Computed values

According to r2SCAN+rVV10, a full inhibitor layer of chlorotrimethylsilane (bound by SiMe3Cl + H* → SiC3H9* + HCl) on amorphous Si3N4 with surface densities of 4.3 NH2 and 4.3 NH per nm² (2.6 molecules per nm² in a 1.16 nm² surface cell) (remark: one patch of a glass that a learned potential made; the full layer is unfavourable at 200 °C and 100 Pa; the slab has a lower form; this layer may not form) has a slab HOMO energy vs. vacuum of -4.89 eV and a conduction band minimum of the slab relative to vacuum of -0.92 eV.

According to r2SCAN+rVV10, the etch step (*Si)3Si(CH3) + HCl(g) → (*Si)2SiCl(CH3) + *SiH (HCl breaking the Si-Si back bond) on Si(111), with one CH3 on each top Si atom (1.15 nm² cell) (remark: its k-points omit Γ, so the gap may be too wide) has a vacuum-aligned HOMO level of the starting slab of -4.10 eV and a vacuum-aligned LUMO level of the starting slab of -2.71 eV.